Compound & Symmetry & Case & Method & Remark & Formation energy [eV per atom] \\
\hline
AlTa$_6$Ti$_8$ & R$\bar{3}$ & - & DFT (r2SCAN) & - & 0.01 \\
ZrCu$_4$S$_4$ & I$\bar{4}$2m & - & DFT (PBEsol) & - & -0.63 \\
PbCo$_3$Ir$_3$Mn$_3$Si$_2$ & Imm2 & - & MACE-MPA-0 (machine-learned potential) & - & -0.20 \\
TaMoS2Se2 & P2/m & sheet, 1 layer & PET-MAD-S 1.6 (machine-learned potential) & doubtful: it includes the strain energy of another functional's geometry & -0.96 \\